Calculated properties

[CCSD(T)//ωB97X-D3(BJ)] gas-phase electron-impact dissociative ionization e + SiH3(NH2) → SiH3⁺ + NH2 + 2e (remark: not checked against measurements): 0 K thermochemical threshold energy = 12.43 eV